Compound  Space group  System  Method  Remark  Result
silicon carbide (SiC)  F-43m, no. 216  S substituting for C at the C core of a 90° Shockley partial, Burgers vector 1/6⟨112⟩, line along ⟨110⟩, glide plane (111), core structure: glide set, with the double-period reconstruction, one defect per 12.3 Å of line  dielectric-dependent r²SCAN hybrid on r²SCAN geometries  the same calculation in r2SCAN missed its lab check in Si  binding energy to the dislocation (positive if they attract, charge +2) 0.92 eV
germanium (Ge)  Fd-3m, no. 227  interstitial oxygen atom at a pure-edge Lomer dislocation, Burgers vector 1/2⟨110⟩, line along ⟨110⟩, glide plane (001), core structure: 5/7 ring, one defect per 16.1 Å of line  HSE06 on r²SCAN geometries  the same calculation in r2SCAN missed its lab check in Si; an electronic state is unsure; the crystal between the cell's cores is strongly sheared  binding energy to the dislocation (positive if they attract, charge 0) 1.31 eV